K₂CaCd₂Te₄ in C2/m, no. 12 by GW (G₀W₀@r²SCAN) => calculated smallest direct gap 2.553 eV
FrRb₃Te₂ in P-4m2, no. 115 by r²SCAN => static permittivity 5.9
Ag₅Mg in R32, no. 155 by GGA-PBEsol => energy of formation -0.11 eV per atom
GeSi₂ in I-4m2, no. 119, under biaxial strain of -3% in the (001) plane by PET-MAD-S 1.6 (machine-learned potential) => volume 20.2 Å³ per atom
Sc₃In₃GaN₇ in R3m, no. 160 by r²SCAN+D3(BJ)-ATM => hole mass (harmonic mean over directions) 0.495 m_e
In3Ga3Sb2As2P2 in Cm by HSE => calculated band gap 0.59 eV
MoCl₆ in P-31m, no. 162, 2 GPa by r²SCAN+D3(BJ) => volume 22.5 Å³ per atom
Mg₂HgZnSe₄ in I-42m, no. 121 by HSE => volume 26.2 Å³ per atom
CaPd₂PSi in I4mm, no. 107, in the CaPd₂PAs lattice by HISS => calculated band gap 0.00 eV
BaCuPF in P4/nmm by GGA-PBEsol => lowest optical phonon at the zone centre (negative if imaginary) 66.09 cm⁻¹
MoPAs in C2/m, no. 12 by r²SCAN => energy of formation -0.40 eV per atom
Ta₂PdRu₅Si₄ in I4/mmm, no. 139 by PET-MAD-S 1.6 (machine-learned potential) => shear modulus (Hill average) 82.38 GPa, Young's modulus (Hill average) 219.2 GPa, highest zone-centre vibration of the computed cell 377.0 cm⁻¹, energy of mixing from TaRu3Si2 and TaPd3Si2 in the P4/mmm structure 5.851 meV/atom, Poisson's ratio (Hill average) 0.330, longitudinal speed of sound in a polycrystal 5.438 km/s
CuAu₂BiIn in P3m1, no. 156 by SevenNet-0 (machine-learned potential) => volume 21.8 Å³ per atom
CrGa in P2₁3, no. 198 by GGA-PBEsol (remark: not the ground state; doubtful) => density of states within about 0.2 eV of the Fermi level 1.024 states/eV per atom
In5AlN3P3 in P3m1, +5.4% shear strain between [0001] and [1-100] by GGA-PBEsol => calculated band gap 0.00 eV
CdInBiSe in R3m, no. 160 by HSE => calculated band gap 0.00 eV